Simulation summary

Task: estimate the LC-ωPBE-D3(BJ)/SMD//B3LYP-D4 with no outer waters and a literature proton hydration energy result for the dissociation CH4O3S ⇌ CH3O3S⁻ + H⁺ in water (ligand, in any protonation state: methanesulfonate) (remark: the same calculation in ωB97M-V/SMD missed its lab check; the method's mean absolute error on like measurements is 3.8 log units).
Answer: pKa value at 25 °C -4.2

Task: estimate the transition-state theory on optB88-vdW//r2SCAN+rVV10 (no better than guessing on published processes) result for the initial uptake of MoO2Cl2 after the inhibitor (dimethylamino)trimethylsilane (100 Pa; a full layer wherever it stays) on clean C54-type TiSi2(001) in comparison with amorphous HfO2 at a surface OH concentration of 6.7 per nm² (precursor pressure of 10 Pa) (remark: r2SCAN+rVV10 missed its lab check on sticking probabilities; first steps on ideal surfaces, not a film's selectivity; one patch of a glass that a learned potential made; the slab has a lower form; this approach missed its lab check on selectivity).
Answer: base-10 logarithm of the TiSi2(001)-to-HfO2 uptake rate ratio at 250 °C 2.3